YHg [Pm-3m, #221] was studied in BLYP, where its electronic DOS in a window of about ±0.2 eV centered on the Fermi energy equals 1.138 states/eV per atom and its mean Fermi speed equals 3.143 10⁵ m/s.
Within GGA-PBEsol, AgAl3 [I4/mmm] is found to have a second-order elastic constant C13 of 54.33 GPa, a second-order elastic constant C33 of 164.7 GPa, a second-order elastic constant C44 of 15.68 GPa, a Drude ħω_p (rms average over x, y and z) of 10.14 eV, a bare in-plane plasma frequency ω_p,ab of 10.32 eV and an unscreened plasma frequency along c of 9.769 eV.